DFT results

GaSb (F-43m) with Y on 3.12% of the Ga sites (5.5×10²⁰ cm⁻³), periodic array of neutral dopants, at the undoped r2SCAN+rVV10 lattice, site symmetry 3m, no spin-orbit coupling by r2SCAN (remark: not checked against measurements; another form is close in energy, and other methods may prefer it) -> energy of the conduction valley at L relative to the band edge (undoped host) 0.194 eV, change on doping in the energy of the conduction valley at L relative to the band edge -0.064 eV, energy of the conduction valley at 0.81 of the way from Γ to X relative to the band edge (undoped host) 0.557 eV, change on doping in the energy of the conduction valley at 0.81 of the way from Γ to X relative to the band edge -0.190 eV
amorphous InGaZnO4 surface model (OH coverage = 6.9 nm⁻²), band of the symmetric N-C stretch of CH3 bonded to N (one mode per cell) at the reacting site before the step O-H* + O-SiMe2(NMe2)* → (O)2SiMe2* + HNMe2 (earlier: SiMe2(NMe2)2 binds at O-H and loses NMe2 as HNMe2), supercell cross-section 1.2 nm² by r²SCAN+rVV10 (remark: one small patch, and a learned potential made the glass) -> mean length of the stretching bonds 1.465 Å, Cartesian force constant between the bond's two atoms (along the bond) 19.0 eV/Å², share of the named motion in the band 68 %
gallium arsenide (GaAs), (B_Ga–Cu_Ga) defect complex, charge state -2 by r2SCAN (remark: such values missed their lab check; one k-point can split like atoms by about 0.3 eV) -> initial-state As 3d binding-energy shift from the perfect crystal (one atom 1.2 Å from the defect's centre) -0.72 eV, initial-state As 3d binding-energy shift from the perfect crystal (mean over 2 atoms 2.9 Å from the defect's centre) -0.20 eV, initial-state As 3d binding-energy shift from the perfect crystal (mean over 2 atoms 3.1 Å from the defect's centre) -0.92 eV, initial-state As 3d binding-energy shift from the perfect crystal (one atom 3.9 Å from the defect's centre) -0.14 eV, initial-state As 3d binding-energy shift from the perfect crystal (one atom 4.1 Å from the defect's centre) -0.88 eV
2H-WS2 (monolayer, free-standing), defect: CF_S by HSE06 (remark: such sites, shapes and spins missed their lab check) -> net spin moment (charge +1) 0.0 μB, net spin moment (charge 0) 1 μB, net spin moment (charge -1) 0.0 μB
rock salt AlN with Mg on 8.33% of the cation sites and Sn on 8.33% of the cation sites, stress-free, one quasi-random Al40Mg4Sn4N48 cell by HSE06 on r²SCAN+rVV10 geometries (remark: this method missed its lab check) -> calculated band gap (counting any defect levels) 4.70 eV
theta-alumina (C2/m), (N_O–V_Al) defect complex, charge -2, spin 1, on the Al site with 4 O at a mean 1.77 Å and the O site with 3 Al at a mean 1.83 Å, about Cs symmetry, nucleus: N with 2 Al at 1.93 Å, part of the defect and with the most spin by r²SCAN on HSE06 geometries (remark: in a test radical the isotropic part was over 25% off the all-electron value) -> isotropic ¹⁴N hyperfine coupling a 52.0 MHz, axial ¹⁴N hyperfine coupling b (A∥ = a + 2b) -21.2 MHz
Ruddlesden-Popper Sr4Ti3O10 with 1 Pb for Sr in 2 formula units, stress-free, space group P1, the ideal Ruddlesden-Popper cell's axes a ≤ b by LDA (remark: not checked against measurements) -> lattice constant a 3.849 Å, lattice constant b 3.857 Å, lattice constant c 27.850 Å, volume per formula unit 206.74 Å³, mean bond angle at the anions that join octahedra 173.8 degrees, largest deviation of a cell angle from 90° 0.5 degrees
hydroxylated wurtzite ZnO(0001) with a bridging OH density of 5.6 × 10¹⁴ cm⁻², reacted NF3 (split into NO (with O from the slab, on O) and 3 × F (on Zn)), adsorption density 0.92 nm⁻² by r²SCAN on r²SCAN+rVV10 geometries (remark: the slab has an unscreened polarization field; other products may be lower) -> shift of the vacuum level by the adsorbate (relative to the adsorbate-free surface) 1.56 eV